Computed values

Formula & Space group & Functional & Remark & ΔE$_{mix}$ vs. P4mm Sr$_2$Cu$_2$SSeF$_2$ and P4mm Sr$_2$Cu$_2$OSeF$_2$ [meV per atom] \\
\hline
Sr4Cu4SOSe2F4 & I4mm & SCAN+rVV10 & doubtful: it includes the strain energy of another functional's geometry & 3.820 \\